Calculated properties

rMS-RPBEl run on (010) Ge2Sb2SeTe4 surface (Cm), 11.8 Å thick (remark: doubtful: it includes the strain energy of another functional's geometry) finished: surface energy γ = 0.1 J m-2
PET-MAD-S 1.6 (machine-learned potential) run on (100) Pt5Rh surface (Cmmm), 9.7 Å thick finished: surface energy γ = 2.1 J m-2
PBEsol run on (110) InRu4Hf5 surface (P4/mmm), 4.5 Å thick finished: surface energy γ = 2.0 J m-2
SevenNet-0 (machine-learned potential) run on (101) PbCaBa surface (P4/nmm), 17.8 Å thick finished: surface energy γ = 0.5 J m-2
MACE-MPA-0 (machine-learned potential) run on TiCrIrZn (F-43m), (110) surface, 6.4 Å film finished: surface energy γ = 1.9 J m-2
SCAN run on (11-20) AlAgSe2 surface (R-3m), 3.7 Å thick (remark: doubtful: it includes the strain energy of another functional's geometry) finished: surface energy γ = 0.1 J m-2
MACE-MPA-0 (machine-learned potential) run on (10-10) InTi5 surface (P-62m), 17.5 Å thick finished: surface energy γ = 1.9 J m-2
HSE06 run on (11-20) Ag2SrTe2 surface (P-3m1), 9.3 Å thick finished: surface energy γ = 0.3 J m-2
PBEsol run on (11-20) SnLiRbF6 surface (P312), 10.8 Å thick finished: surface energy γ = 0.7 J m-2
PBEsol run on (11-20) AlPtMn surface (P63/mmc), 8.6 Å thick finished: surface energy γ = 1.9 J m-2
HSE12s run on (110) Ni4Ti surface (I4/m), 4.0 Å thick (remark: doubtful: it includes the strain energy of another functional's geometry) finished: surface energy γ = 2.3 J m-2
r2SCAN run on BaAuZnGa2 (I-4m2), (100) surface, 4.6 Å film finished: surface energy γ = 0.8 J m-2
EAM (force field) run on (110) D03 WTa3 surface, 9.2 Å thick finished: surface energy γ = 2.1 J m-2
SevenNet-0 (machine-learned potential) run on (100) AlAu surface (Pnma), 9.3 Å thick finished: surface energy γ = 0.8 J m-2
LDA run on ScZnIn (P-62m), (10-10) surface, 19.7 Å film (remark: doubtful: it includes the strain energy of another functional's geometry) finished: surface energy γ = 1.5 J m-2
HSE12 run on (10-11) Ga2Fe3 surface (R-3m), 6.7 Å thick (remark: doubtful: it includes the strain energy of another functional's geometry) finished: surface energy γ = 1.2 J m-2
MS0 run on (110) Au2IrMg3 surface (P4/mmm), 6.6 Å thick (remark: doubtful: it includes the strain energy of another functional's geometry) finished: surface energy γ = 1.4 J m-2
HSE06 run on (110) Ti2CO surface (I41/amd), 6.0 Å thick (remark: doubtful: it includes the strain energy of another functional's geometry) finished: surface energy γ = 2.9 J m-2
r²SCAN+rVV10+SOC run on La2PtN2 (I4/mmm), (110) surface, 10.5 Å film finished: surface energy γ = 1.1 J m-2
PBEsol run on Rh2Co5 (R-3m), (11-20) surface, 3.8 Å film finished: surface energy γ = 2.7 J m-2
optPBE-vdW run on (100) Hf2B3 surface (Cmcm), 6.9 Å thick (remark: doubtful: it includes the strain energy of another functional's geometry) finished: surface energy γ = 3.5 J m-2
LDA run on (100) Al2Ni surface (C2/m), 19.2 Å thick (remark: doubtful: it includes the strain energy of another functional's geometry) finished: surface energy γ = 1.3 J m-2
LDA run on (010) Ga2SSeTe surface (Cm), 5.8 Å thick (remark: doubtful: it includes the strain energy of another functional's geometry) finished: surface energy γ = 0.6 J m-2
r²SCAN+rVV10 run on TiV2NiSi2 (R-3m), (11-20) surface, 7.4 Å film (remark: doubtful: it includes the strain energy of another functional's geometry) finished: surface energy γ = 1.8 J m-2